formula & space group & case & theory & remark & result & measured \\
\hline
InGa5Sb6 & R3 & - & PBEsol+D3 & doubtful: it includes the strain energy of another functional's geometry & heat of formation -0.10 eV per atom & - \\
In2B3N3As2 & R3m & - & vdW-DF-cx & doubtful & density of states within about 0.2 eV of the Fermi energy 0.159 states/eV per atom & - \\
PtRu$_4$ & P-3m1, No. 164 & - & DFT-PBE & - & ρ 14.06 g cm⁻³; nearest-neighbor distance averaged over all atoms 2.654 angstrom; lattice parameter a 2.731 angstrom; unit-cell edge length c 21.91 angstrom; average Pt-site bond length (12 nearest neighbors) 2.787 angstrom & - \\
gamma-Si$_3$N$_4$ & Fd-3m, No. 227 & +0.8% biaxial strain in the (110) plane & GFN1-xTB (tight binding) & - & m$_e$* 1.03 m₀ & Si3N4 (amorphous): electron mass 0.5 m_e (film, approximate value) \\
GaScYN$_3$ & P3m1, No. 156 & - & DFT-PBEsol & - & calculated minimum direct band gap 1.746 eV & - \\
PtZrS$_2$Se$_2$ & P2/m, No. 10 & - & r2SCAN+D3(BJ)-ATM & - & m$_e$* 0.42 m₀ & - \\
ZrTiSi2 & Pmn21 & - & vdW-DF-C09 & - & density of states within about 0.2 eV of the Fermi energy 0.293 states/eV per atom & - \\
ordered Ge$_{0.2}$Si$_{0.8}$C & Imm2, No. 44 & - & PET-MAD-S 1.6 (machine-learned potential) & - & frequency of the lowest Γ-point optical mode (negative values denote imaginary frequencies) 189.2 cm-1 & - \\